O on As's site with added H near the interface of Al2O3 on As-terminated In0.5Ga0.5As(001), 4.4 Å into the In0.5Ga0.5As from interface 1, the upper As-terminated (001) face of In0.5Ga0.5As against Al2O3 | TASK (remark: one site in one model; its depth differs with its charge; the same calculation in HSE06 missed its lab check) | +2/0 CTL relative to the In₀.₅Ga₀.₅As VBM 0.16 eV